DFT (PBEsol) gives orthorhombic CGa4O4 (Cmc2_1, orthorhombic) an electron effective mass m* of 0.27 m₀.
DFT (PBE) gives La3AlGa2O9 (P-3m1) an electron effective mass m* of 0.63 m₀.
r2SCAN+rVV10 predicts that a 2D sheet of monoclinic HfS4Zr (P2_1/m, monoclinic) (1-layer) (remark: doubtful) has an electron effective mass m* of 0.49 m₀.
DFT (PBE) predicts that monoclinic MgPb2Se3Sn2Te2 (Cm, monoclinic) has an electron effective mass m* of 0.24 m₀.
PBE+D3(BJ) predicts that 4H-lead iodide has an electron effective mass m* of 0.33 m₀.
r2SCAN+rVV10 predicts that LuSc3Au4Sn4 (P-43m) (remark: doubtful: the gap is so narrow that the bands may be inverted) has an electron effective mass m* of 0.58 m₀.
DFT (PBEsol) gives monoclinic Ge3N8SiSn2 (Pm, monoclinic) an electron effective mass m* of 0.23 m₀.
DFT (PBEsol) gives monoclinic GeO6Si2 (C2, monoclinic) an electron effective mass m* of 0.52 m₀.
GLLB-SC predicts that BaNCSI (P21/m) has an electron effective mass m* of 1.25 m₀.
DFT-LDA predicts that MgGeO3 (C2/m) has an electron effective mass m* of 0.28 m₀.
DFT-LDA predicts that a 2D sheet of rhombohedral Bi2Te3 (bismuth telluride) (R-3m, rhombohedral) (3 monolayers) has an electron effective mass m* of 0.08 m₀.
DFT (PBEsol) gives tetragonal Ga4InN8Sc2Y (I-4m2, tetragonal) an electron effective mass m* of 0.23 m₀.